{"compound": "FeB2 (iron boride)", "space_group": "Pnma, orthorhombic", "system": "(010) surface", "method": "the study of adsorption in HSE06+D4 (starting from r2SCAN's structures)", "oxygen adsorption energy E_ads at the HSE06-D4 level [eV]": -0.88, "sulfur adsorption energy E_ads at the HSE06-D4 level [eV]": -2.49, "HSE06+D4 adsorption energy difference (O minus S) [eV]": 1.618}
{"compound": "Ag2CdSnTe4 (silver cadmium tin telluride)", "space_group": "I-42m, tetragonal", "system": "point defect H(i)", "method": "r2SCAN, against HSE06's band edges", "ΔE_form(H_i, q = +1) at the VBM [eV]": 1.16}
{"compound": "Pb4Sb2Te7", "space_group": "R-3m", "method": "r2SCAN+rVV10", "bulk modulus [GPa]": 37}
{"compound": "Sc6FeSb2", "space_group": "P-62m", "system": "(10-10) surface", "method": "r2SCAN", "surface energy per unit area [J/m²]": 1.06}
{"compound": "Sb4SeY5", "space_group": "Immm, orthorhombic", "method": "r2SCAN+rVV10", "formation energy per atom [eV per atom]": -1.55}
{"compound": "Zr3CuO (zirconium copper oxide)", "space_group": "Cmcm, orthorhombic", "system": "(001) surface", "method": "r2SCAN+rVV10", "work function [eV]": 3.13}
{"compound": "Ca3CdSe4", "space_group": "P-43m", "method": "r2SCAN+rVV10", "average volume per atom [Å³/atom]": 33.2}
{"compound": "Dy-Ag-Al compound DyAg7Al5", "space_group": "Imm2, orthorhombic", "method": "r2SCAN", "average volume per atom [Å³/atom]": 17.4}
{"compound": "Ag2TeBr6", "space_group": "P21/c", "method": "r2SCAN+rVV10", "bulk modulus [GPa]": 22}
{"compound": "Fe2CrAl", "space_group": "Fm-3m", "method": "r2SCAN", "ρ_calc [g/cm^3]": 6.59, "formation energy with respect to competing phases [meV per atom]": 176, "E_coh [eV per atom]": 4.10, "total density of states (TDOS) at EF [per eV per atom]": 0.60}
{"compound": "Gd-Mn-Al compound GdMnAl4", "space_group": "Cmcm, orthorhombic", "method": "r2SCAN, from the Fermi surface", "average plasma frequency [eV]": 3.05}
{"compound": "Mg2SnO4 (magnesium tin oxide)", "space_group": "P4122, tetragonal", "method": "r2SCAN", "average volume per atom [Å³/atom]": 11.5}